First-principles data

With r2SCAN+rVV10, we obtain for C7H7NO5 [P21/c, monoclinic] a formation enthalpy of -0.52 eV per atom.

With r²SCAN, we obtain for Ba5Ga5Bi [P-6m2] a formation enthalpy of -0.67 eV per atom.

With r²SCAN, we obtain for Mo10Ta [C2/m, monoclinic] a formation enthalpy of -0.05 eV per atom.

With r²SCAN, we obtain for FeIr2Rh5 [I4/mmm, tetragonal] a formation enthalpy of -0.05 eV per atom.

With r2SCAN+rVV10, we obtain for BrCl3Pa [C2/m, monoclinic] a formation enthalpy of -2.14 eV per atom.

With r²SCAN, we obtain for Au3Ge4La2Mn [P-4m2, tetragonal] a formation enthalpy of -0.65 eV per atom.

With r²SCAN, we obtain for Ca2Rh5ScSi2 [P4/mbm, tetragonal] a formation enthalpy of -0.88 eV per atom.

With r²SCAN, we obtain for AuMg2NNi [P4/mmm, tetragonal] a formation enthalpy of -0.49 eV per atom.

Calculations on BeCs2P2Se6 [C2/c, monoclinic] with r2SCAN+rVV10 yield a formation enthalpy of -0.79 eV per atom.

With r2SCAN+U, we obtain for CrF4Li [I41md, tetragonal] a formation enthalpy of -3.11 eV per atom.

Calculations on Al9La2Rh3 [C2/c, monoclinic] with r²SCAN yield a formation enthalpy of -0.83 eV per atom.

With r2SCAN+U, we obtain for Am3Mn2O14Sb3 [R-3m, rhombohedral] a formation enthalpy of -2.42 eV per atom.

Calculations on LaPt3Al2 [Cmcm] with r²SCAN yield a formation enthalpy of -1.16 eV per atom.

With r²SCAN, we obtain for Ba5Ca2O15Ta3 [I4/m, tetragonal] a formation enthalpy of -3.22 eV per atom.

With r²SCAN, we obtain for As2BaCoRh [I-4m2, tetragonal] a formation enthalpy of -0.78 eV per atom.

With r2SCAN+U+rVV10, we obtain for O15P5W [P21/m, monoclinic] a formation enthalpy of -2.14 eV per atom.